Calculated properties

[r²SCAN+rVV10 with HSE06 band edges] TlLaGeSe4 (space group Pbca), antisite La on the Ge sublattice: 300 K emission peak width (FWHM) for capture of a CBM electron by the 0 charge state = 0.40 eV
[DFT-r2SCAN] palmierite-type Ba3Nb2O8, (10-11) surface plane, terminated by half a layer of Ba, with Ba and O beneath, from the bulk band edges: ionization energy = 5.05 eV
[r²SCAN with HSE06 band edges] Bi2O3 (space group P2_1/c), Sn-on-Bi substitution, site multiplicity 4, Wyckoff letter e, coordinates 0.21 0.59 0.07: 300 K emission peak width (FWHM) for capture of a CBM electron by the 0 charge state = 0.59 eV
[r²SCAN+rVV10] InSbSe3 (space group Pnma), (001) surface plane, Se-terminated, with Sb beneath, from the bulk band edges: ionization energy = 5.81 eV
[r²SCAN+rVV10] Cd4SeS3 (space group Pmn21), self-trapped hole (remark: no self-trapped carrier was found): polaron binding energy = 0.00 eV
[r²SCAN with HSE06 band edges] Ga3Al2P3S3 (space group Pmm2), N on S's site, site 2h at 0.5 0.34 0.73, in the growth that favours it most (remark: further charges may be stable): defect formation energy at the valence band maximum (q = 0) = 2.21 eV, defect formation energy at the valence band maximum (q = -1) = 3.00 eV
[DFT-HSE06] 4H-SiC (space group P63mc), interstitial Ti: 300 K emission peak width (FWHM) for capture of a VBM hole by the +1 charge state = 0.42 eV
[DFT-r2SCAN] Ru2MnAl (space group Fm-3m), (111) surface plane, Ru-terminated, with Al beneath: vacuum work function = 4.17 eV